Calculated properties

Within DFT-PBEsol, adsorbed atomic B on the (111) surface of Cu [Fm-3m] (unreconstructed, with the B step (close-packed, with a triangular microfacet), on the vicinal (332) surface with terraces 11.7 Å wide, one B per 7.6 Å of step, with B at the step, bonded to 1 Cu of the step's edge, 1 Cu of the terrace and 2 Cu of the step's foot) is found to have a height above the unrelaxed step edge of -0.75 Å, an offset from the unrelaxed step edge towards the lower terrace of 1.63 Å and a shortest B-Cu distance of 1.93 Å.